First-principles data

r²SCAN ΔSCF on r²SCAN+rVV10 geometries gives a surface Al atom (bonded to 5 O; 1.5 Å below the adsorbate-free surface's top heavy atom) beside intact adsorbed WF6 on bare α-Al2O3(0001) (coverage 0.73 per nm²) (remark: its lab check passed, but had no case like this; partly dissociated, with a bond stretched by over 18%; at best metastable, as a reacted form is lower; a bond of the surface opens) a core-level Al 2p3/2 binding-energy shift (relative to the substrate's own line) of 0.22 eV, an initial-state part of the Al 2p3/2 shift (relative to the substrate's own line) of 0.08 eV and a final-state (screening) part of the Al 2p3/2 shift (relative to the substrate's own line) of 0.14 eV.